First-principles data

tetragonal RhPt intermetallic [I41/amd], (110) face, slab thickness = 6.8 Å by DFT (PBEsol) -> density of states within about 0.2 eV of the Fermi energy 1.760 states/eV per atom
orthorhombic IrCuAl2 intermetallic [Cmme], (110) face, slab thickness = 8.6 Å by DFT (LDA) -> density of states within about 0.2 eV of the Fermi energy 0.382 states/eV per atom
monoclinic Sr2PdAg intermetallic [P21/m], (010) face, slab thickness = 6.9 Å by TASK -> density of states within about 0.2 eV of the Fermi energy 0.544 states/eV per atom
PrMnSi [P4/nmm], (100) surface, 3.9 Å film by DFT (PBEsol) -> density of states within about 0.2 eV of the Fermi energy 3.234 states/eV per atom, spin polarisation of the electronic states near the Fermi level 57.59 %, largest single-site spin moment (m_max) 2.501 Bohr magnetons
WP2 [C2/m], (010) surface, 7.9 Å film by DFT (r2SCAN) -> density of states within about 0.2 eV of the Fermi energy 0.468 states/eV per atom
tetragonal Ag4CuZn5 intermetallic [P4/mmm], (110) face, slab thickness = 8.4 Å by DFT (r2SCAN) (remark: doubtful) -> density of states within about 0.2 eV of the Fermi energy 0.208 states/eV per atom
triclinic Mg6InBi5 intermetallic [P-1], (010) face, slab thickness = 13.1 Å by hybrid DFT (HSE06) -> density of states within about 0.2 eV of the Fermi energy 0.176 states/eV per atom
BaMgGa3 intermetallic, (100) film, thickness ≈ 14 Å, Al substituted for the outermost Ga by DFT (r2SCAN) -> density of states within about 0.2 eV of the Fermi energy 0.420 states/eV per atom
trigonal rhodium gallium germanide Rh2Ga2Ge [P-3m1] by AM05 -> density of states within about 0.2 eV of the Fermi energy 0.530 states/eV per atom
Ta4PtNi [P4/mcc], (101) surface, 7.8 Å film by BEEF-vdW -> density of states within about 0.2 eV of the Fermi energy 0.954 states/eV per atom
ZrNbO4 [I41md], (110) surface, 4.8 Å film by DFT (LDA) -> density of states within about 0.2 eV of the Fermi energy 0.347 states/eV per atom
barium silicide BaSi2, (010) film, thickness ≈ 8 Å, Ca substituted for the outermost Ba by DFT (r2SCAN) -> density of states within about 0.2 eV of the Fermi energy 0.358 states/eV per atom
rhombohedral MgPt2Zn2Ga2 intermetallic [R-3m], (11-20) face, slab thickness = 6.5 Å by BEEF-vdW -> density of states within about 0.2 eV of the Fermi energy 0.416 states/eV per atom
C49 TiSi2 [Cmcm] by HSE12s -> density of states within about 0.2 eV of the Fermi energy 0.205 states/eV per atom
YCuPb intermetallic, (10-10) film, thickness ≈ 8 Å, Au substituted for the outermost Cu by hybrid DFT (HSE06) (remark: doubtful) -> density of states within about 0.2 eV of the Fermi energy 0.434 states/eV per atom
tetragonal lanthanum rhodium phosphide LaRh2P2 [P4/nmm], (100) face, slab thickness = 10.4 Å by vdW-DF3-opt2 -> density of states within about 0.2 eV of the Fermi energy 0.439 states/eV per atom
tetragonal AgCuZn2 intermetallic [I-4m2], (100) face, slab thickness = 9.3 Å by DFT (PBEsol) (remark: doubtful) -> density of states within about 0.2 eV of the Fermi energy 0.324 states/eV per atom
HfTaTi2Se8 [Cm], sheet, 2 layers by HSE12s -> density of states within about 0.2 eV of the Fermi energy 0.280 states/eV per atom
calcium lanthanum selenide Ca4LaSe5, (001) film, approx. thickness: 15 Å, orientation: {100} (parent cubic basis), substitution: Sr for outermost Ca by SG4 -> density of states within about 0.2 eV of the Fermi energy 0.158 states/eV per atom
orthorhombic Ta4Pd intermetallic [Fmmm], (010) face, slab thickness = 6.7 Å by DFT (PBEsol) -> density of states within about 0.2 eV of the Fermi energy 0.935 states/eV per atom
rhombohedral scandium chloride ScCl [R-3m], sheet, thickness of 3 layers by r2SCAN+D3(BJ) -> density of states within about 0.2 eV of the Fermi energy 1.630 states/eV per atom
L12 YTl3 by sX-LDA -> density of states within about 0.2 eV of the Fermi energy 0.419 states/eV per atom, mean magnitude of the group velocity on the Fermi surface 7.815 10⁵ m/s
monoclinic TaNi5 intermetallic [C2/m], (110) face, slab thickness = 12.8 Å by vdW-DF3-opt2 -> density of states within about 0.2 eV of the Fermi energy 0.869 states/eV per atom
Ti2Co2NiSi4 [P-3m1], (11-20) surface, 7.6 Å film by hybrid DFT (HSE06) -> density of states within about 0.2 eV of the Fermi energy 0.425 states/eV per atom
TiMo [Pmmn] by OFR2 -> density of states within about 0.2 eV of the Fermi energy 0.947 states/eV per atom
tetragonal Ir2CuZn intermetallic [P4mm], (110) face, slab thickness = 3.8 Å by BEEF-vdW -> density of states within about 0.2 eV of the Fermi energy 1.219 states/eV per atom
Ni6Zn2Ge, (10-10) film, about 12 Å thick (on the ordered crystal's own axes), with Pt for the outermost Ni by hybrid DFT (HSE06) -> density of states within about 0.2 eV of the Fermi energy 0.455 states/eV per atom
Au2Sb [P63/mmc] by r2SCAN+SOC -> density of states within about 0.2 eV of the Fermi energy 0.333 states/eV per atom
V2RhGa [I4/mmm], (100) surface, 4.1 Å film by DFT (PBEsol) (remark: doubtful: the average over energy may be far from the value at the Fermi level itself, and can even change the other way) -> density of states within about 0.2 eV of the Fermi energy 0.916 states/eV per atom
tetragonal Ti3W2Zn intermetallic [P4/mmm], (110) face, slab thickness = 9.0 Å by r2SCAN+SOC -> density of states within about 0.2 eV of the Fermi energy 1.246 states/eV per atom
monoclinic hafnium zirconium tungsten carbide HfZrW2C4 [C2/m] by hybrid DFT (HSE06) -> density of states within about 0.2 eV of the Fermi energy 0.230 states/eV per atom
Heusler NbNi2Ga [Fm-3m], (110) surface, 8.4 Å film by MS1 -> density of states within about 0.2 eV of the Fermi energy 0.707 states/eV per atom